ZrTaCP (P4/mmm) | GGA-PBEsol | energy of formation: -0.56 eV/atom